| crystal | symmetry | case | functional | remark | static permittivity | experimental value |
|---|---|---|---|---|---|---|
| Mg3CdO4 | Cmmm | - | r2SCAN | - | 14 | - |
| orthorhombic AlGaSc₄N₆ | Amm2 | - | PBEsol | doubtful | 100 | - |
| Al5P2Sb3 | I-4m2 | - | PBEsol | doubtful | 13 | - |
| RbBrF2 | P63/mmc | - | LDA | - | 5 | - |
| defect chalcopyrite CdAl2Te4 | I-4 | - | PBEsol | - | 11 | - |
| Ruddlesden-Popper ZrBa₂O₄ | I4/mmm | under 3 GPa | SOGGA | - | 40 | - |
| LiNbO3-type TiZnO₃ | R3c | (0001) plane strained biaxially by +1.5% | PBEsol | - | 43 | unstrained TiZnO3 (ilmenite, R-3): static permittivity = 19 (ceramic, microwave, 10 GHz) |
| monoclinic ordered Mg₀.₇₅Zn₀.₂₅S₀.₇₅Te₀.₂₅ | Pm | - | PBEsol | - | 8 | - |
| Sc2InAlN4 | C2/m | - | PBEsol | - | 42 | - |
| SrPdH6 | R-3m | -0.75% uniaxial strain along [0001] | r2SCAN | - | 13 | - |
| tetragonal GaCuSe₂ | I-42m | - | r²SCAN+D4 | - | 11 | GaCuSe2 (chalcopyrite, I-42d): static permittivity = 11 (300 K, directional average (2 perpendicular + parallel)/3, IR reflectivity) |
| LaAuS2 | R-3m | - | PBEsol | - | 11 | - |